Calculated properties

Calculations on CoPd2Ni2 (I4mm) with PBE yield a density of states within about 0.2 eV of the Fermi level of 1.337 states/eV per atom, a spin polarisation near the Fermi level of -74.32 % and a largest spin moment on one atom of 1.863 μB. With r2SCAN+rVV10, we obtain for the (001) face of MnP-type PtGe (Pnma) (film 9.1 angstroms in thickness) a density of states within about 0.2 eV of the Fermi level of 0.399 states/eV per atom. Calculations on a (010)-oriented slab of CoCuSi2 (~12 Å thick, indexed on the ordered crystal's axes, outermost Cu replaced by Au) with LDA yield a density of states within about 0.2 eV of the Fermi level of 0.531 states/eV per atom. With RPBE, we obtain for In (Im-3m) a density of states within about 0.2 eV of the Fermi level of 0.472 states/eV per atom and a mean Fermi velocity of 14.71 10⁵ m/s. With optB86b-vdW, we obtain for Ga2NAs (P3m1) a density of states within about 0.2 eV of the Fermi level of 0.140 states/eV per atom. With PBE, we obtain for TaNb3N4 (Imm2) a density of states within about 0.2 eV of the Fermi level of 0.193 states/eV per atom. Calculations on the (100) face of MnP-type IrSi (Pnma) (film 16.7 angstroms in thickness) with r2SCAN+SOC yield a density of states within about 0.2 eV of the Fermi level of 0.526 states/eV per atom. Calculations on a (0001)-oriented slab of Fe3Co2 (approx. thickness: 8 Å, orientation: {111} (parent cubic basis), substitution: Ni for outermost Co) with PBEsol yield a density of states within about 0.2 eV of the Fermi level of 0.887 states/eV per atom, a spin polarisation near the Fermi level of -69.29 % and a largest spin moment on one atom of 2.753 μB. Calculations on the (100) face of Mn2Fe3 (C2/m) (film 3.5 angstroms in thickness) with LDA (remark: doubtful) yield a density of states within about 0.2 eV of the Fermi level of 1.849 states/eV per atom. Calculations on a 2D sheet of NbS2 (R-3m) (4-layer stack) with r2SCAN+rVV10 yield a density of states within about 0.2 eV of the Fermi level of 0.547 states/eV per atom. Calculations on the (010) face of Fe2GaN3 (Imm2) (film 4.7 angstroms in thickness) with PBE (remark: doubtful) yield a density of states within about 0.2 eV of the Fermi level of 0.501 states/eV per atom. With PBEsol, we obtain for a (101)-oriented slab of LaFe2P2 (~7 Å thick, indexed on the ordered crystal's axes, outermost P replaced by N) a density of states within about 0.2 eV of the Fermi level of 0.909 states/eV per atom, a spin polarisation near the Fermi level of -8.27 % and a largest spin moment on one atom of 0.655 μB. Calculations on the (100) face of tetragonal SnP (film 5.7 angstroms in thickness) with RPBE yield a density of states within about 0.2 eV of the Fermi level of 0.741 states/eV per atom. Calculations on the (11-20) face of Ti2AlC MAX phase (P63/mmc) (film 6.1 angstroms in thickness) with PBE yield a density of states within about 0.2 eV of the Fermi level of 0.766 states/eV per atom. Calculations on the (001) face of rock-salt TaC (film 6.7 angstroms in thickness) with WC yield a density of states within about 0.2 eV of the Fermi level of 0.327 states/eV per atom. With PBEsol, we obtain for the (10-10) face of TiNbC2 (R-3m) (film 3.6 angstroms in thickness) a density of states within about 0.2 eV of the Fermi level of 0.377 states/eV per atom. With PBEsol, we obtain for the (100) surface of KIn2Ga2 (I4/mmm) (9.2 Å film) (remark: doubtful) a density of states within about 0.2 eV of the Fermi level of 0.452 states/eV per atom. With PBE, we obtain for a (111)-oriented slab of PtSn2 (approximately 11 Å thick, with Ru on the outermost Sn sites) a density of states within about 0.2 eV of the Fermi level of 0.911 states/eV per atom, a spin polarisation near the Fermi level of -33.16 % and a largest spin moment on one atom of 0.737 μB. With LDA, we obtain for the (0001) face of ε-Fe (film 9.5 angstroms in thickness) (remark: doubtful) a density of states within about 0.2 eV of the Fermi level of 1.597 states/eV per atom. Calculations on the (010) surface of Nb2AsP (Imm2) (5.1 Å film) with PBE yield a density of states within about 0.2 eV of the Fermi level of 0.871 states/eV per atom. With PBE, we obtain for Pd2Pt4Ge3 (Amm2) a density of states within about 0.2 eV of the Fermi level of 0.212 states/eV per atom. With r2SCAN, we obtain for the (110) face of Hf3TiC2N2 (P4mm) (film 6.8 angstroms in thickness) a density of states within about 0.2 eV of the Fermi level of 0.237 states/eV per atom. With PBEsol, we obtain for the (10-10) face of FeCo2Si6 (P-3m1) (film 6.5 angstroms in thickness) (remark: doubtful) a density of states within about 0.2 eV of the Fermi level of 0.533 states/eV per atom. With PBE, we obtain for a (010)-oriented slab of PdAuSn8 (~12 Å thick, indexed on the ordered crystal's axes, outermost Sn replaced by In) (remark: doubtful) a density of states within about 0.2 eV of the Fermi level of 0.407 states/eV per atom.